Simulation summary

Compound & Symmetry & Theory & DOS within ~0.2 eV of E_F [states/eV per atom] & Mean Fermi velocity ⟨v_F⟩ [10⁵ m/s] \\
\hline
Rh & Fm-3m & WC & 1.269 & 6.227 \\